GGA-PBE gives tetragonal Mn₃Co (space group P4/mmm, tetragonal) (+1% biaxial strain parallel to (001)) (remark: doubtful) a net spin moment of 1.46 μB per atom.

MACE-MPA-0 (machine-learned potential) predicts that cubic GaAs (gallium monoarsenide) (space group Fm3̄m, cubic) (keeping the InAs lattice) has a polycrystalline longitudinal sound velocity of 2.869 km/s, a polycrystalline transverse sound velocity of 1.741 km/s and a Debye temperature (elastic) of 200.2 K. In the lab, unstrained GaAs (F-43m) shows a longitudinal speed of sound of 5.15 km/s (acoustic velocity for backward Brillouin scattering) and a transverse speed of sound of 3.35 km/s (single crystal, 300 K, piezoelectrically active shear mode). In the lab, unstrained GaAs (phase not stated) shows a Debye temperature of 359 K (150 K, calorimetric).

HSE predicts that SiGe (space group P-3m1) (remark: doubtful: the step to a band edge, which was taken from another method's bands, may not hold here) has a calculated energy band gap of 0.83 eV. Experiment gives Si0.5Ge0.5 (alloy, amorphous) an optical gap of 1.45 eV (film, hydrogenated a-Si,Ge:H, about 50 at.% Ge, glow discharge, Tauc plot).

EAM (force field) gives orthorhombic Ag₂CuAl₂ (space group Immm, orthorhombic) (-1% biaxial strain parallel to (001)) (remark: doubtful: it relaxed to a cell whose proportions differ from the given one's by over 8%) a mean atomic volume of 15.8 A^3/atom.

GGA-PBEsol gives wurtzite aluminum monophosphide a calculated energy band gap of 1.82 eV. Experiment gives AlP (phase not stated) a band gap of 2.45 eV (approximate).

r²SCAN gives orthorhombic Fe₂OF₃ (space group Pmn2₁, orthorhombic) (remark: not the ground state; doubtful) a net spin moment of 1.50 μB per atom.

GGA-PBEsol predicts that hexagonal Ba₃SeTe₂ (space group P6̄m2, hexagonal) has a calculated energy band gap of 1.69 eV.

PET-MAD-S 1.6+D3(BJ) (machine-learned potential) predicts that monoclinic Al₃PAs₂ (space group Cc, monoclinic) has an enthalpy of formation of -0.63 eV/atom.

MACE-MPA-0 (machine-learned potential) predicts that hexagonal BaSrMn₂O₆ (space group P6̄m2, hexagonal) (uniaxial [11̄00] strain of +1.2%) (remark: not the ground state) has a mean atomic volume of 13.9 A^3/atom.

rev-vdW-DF2 gives Ag2Co3F8 (space group R-3m) a crystallographic density D_x of 4.914 g/cc, an average distance from each atom to its closest neighbor of 2.097 Å, a length of lattice vector a of 6.226 Å, a lattice constant c of 16.44 Å and a mean Ag-site bond distance (CN = 3) of 2.393 Å.

GGA-PBEsol predicts that hexagonal WPb₂ (space group P6₂22, hexagonal) has a crystallographic density D_x of 15.28 g/cc, an average distance from each atom to its closest neighbor of 2.958 Å, a length of lattice vector a of 5.460 Å, a lattice constant c of 7.554 Å and a mean Pb-site bond distance (CN = 10) of 3.082 Å.

PBE+D3(BJ) gives monoclinic Ag₂H₂PCl (space group Pm, monoclinic) a calculated energy band gap of 0.86 eV.

GGA-PBEsol predicts that a 2D sheet of AsSbSeTe₂ has an IP of 4.54 eV.

LDA predicts that orthorhombic Co₂Ni₃Si₁₀ (space group Immm, orthorhombic) (remark: doubtful: it includes the strain energy of another functional's geometry) has an enthalpy of formation of -0.47 eV/atom.

LDA predicts that TiTaO4 (space group Cmmm) (+0.5% biaxial strain in the (100) plane) has a net spin moment of 0.00 μB per atom.

PW91 gives hexagonal Ni₃Pd (space group P6̄m2, hexagonal) a DOS within ~0.2 eV of E_F of 2.114 states/eV per atom, a mean magnitude of the group velocity on the Fermi surface of 1.881 10⁵ m/s, a spin polarization near the Fermi level of -81.51 % and a maximum local spin moment of 0.758 μB.

rVV10 gives Co2NiIn (space group I4/mmm) (+2.4% biaxial strain in the (001) plane) a DOS within ~0.2 eV of E_F of 1.341 states/eV per atom, a mean magnitude of the group velocity on the Fermi surface of 2.164 10⁵ m/s, a spin polarization near the Fermi level of -73.36 %, a maximum local spin moment of 1.351 μB, an E_strain of 6.205 meV atom⁻¹ and a mean biaxial stress (tension positive) of 3.023 GPa.

GGA-PBEsol predicts that Co3Cu4 (space group R-3m) (+3% biaxial strain in the (0001) plane) has a strain along the (0001) plane normal of -1.877 %.

r²SCAN predicts that orthorhombic NbReB (space group Fmmm, orthorhombic) (uniaxial [001] strain of +3%) has a DOS within ~0.2 eV of E_F of 0.647 states/eV per atom.

r²SCAN gives tetragonal Ba₂NbSnO₆ (space group I4/m, tetragonal) a mean atomic volume of 14.9 A^3/atom.

GGA-PBE predicts that body-centered cubic metallic silver has a crystallographic density D_x of 9.968 g/cc, an average distance from each atom to its closest neighbor of 2.858 Å, a length of lattice vector a of 3.300 Å and a mean Ag-site bond distance (CN = 8) of 2.858 Å. In the lab, Ag (Fm-3m) shows a density of 10490 kg/m³ (>99% pure).

GGA-PBEsol predicts that cubic Mg₄TeO₇ (space group F4̄3m, cubic) (-1.2% biaxial strain parallel to (001)) has a crystallographic density D_x of 3.540 g/cc, an average distance from each atom to its closest neighbor of 1.912 Å, a d_min(Te–first shell) of 1.968 Å, a longest Te–X distance (X = first-shell neighbor) of 1.971 Å and a strain along the (001) plane normal of 1.791 %.

r²SCAN gives a 2D sheet of TaAsBr (remark: without LO-TO splitting) a maximum zone-center phonon frequency (no LO-TO splitting) of 242 cm⁻¹.

Stillinger-Weber (force field) predicts that trigonal Hg₄SSe₂Te (space group P3m1, trigonal) (remark: without LO-TO splitting) has a maximum zone-center phonon frequency (no LO-TO splitting) of 330 cm⁻¹.

PET-OMAD-S+D3(BJ) (machine-learned potential) gives hexagonal KMo₃S₃ (space group P6₃/m, hexagonal) (-0.5% biaxial strain parallel to (0001)) a mean atomic volume of 18.6 A^3/atom.

SevenNet-l3i5 (machine-learned potential) predicts that trigonal HfMoN₂ (space group P3̄m1, trigonal) has a Hill-averaged shear modulus G_H of 97.69 GPa, a Young's modulus (Voigt–Reuss–Hill average) of 268.1 GPa, an elastic tensor component C11 of 441.2 GPa, an elastic tensor component C12 of 260.8 GPa, an elastic tensor component C13 of 293.0 GPa and an elastic tensor component C33 of 633.6 GPa.

PBE+U predicts that orthorhombic CsSrFeO₃ (space group Cmce, orthorhombic) has a length of lattice vector a of 5.961 Å, a b-axis length of 11.73 Å and a lattice constant c of 12.71 Å.

LDA gives rhombohedral Mn₂HfTiO₆ (space group R3, rhombohedral) (+1% biaxial strain parallel to (0001)) a mean atomic volume of 10.7 A^3/atom.

HSE predicts that GaAlAsSb (space group I212121) has a calculated energy band gap of 1.41 eV.

GGA-PBEsol gives hexagonal MoRu (space group P6̄m2, hexagonal) a DOS within ~0.2 eV of E_F of 0.891 states/eV per atom and a mean magnitude of the group velocity on the Fermi surface of 5.115 10⁵ m/s.

GGA-PBEsol gives rhombohedral Cd₂SnSiO₆ (space group R3, rhombohedral) ((101̄0) biaxial strain, ε_∥ = -3.6%, ε_⊥ = 0) (remark: doubtful) a harmonic mean of the directional hole effective masses of 2.259 m_0 and an E_strain of 37.29 meV atom⁻¹.

vdW-DF predicts that a 2D sheet of MoVS₄ (uniaxial ΔL/L_0 = -1% along the in-plane direction orthogonal to a shortest lattice vector) has a DOS within ~0.2 eV of E_F of 0.570 states/eV per atom, an E_strain of 0.916 meV atom⁻¹ and a 2D uniaxial stress σ (positive in tension) of -0.977 N/m.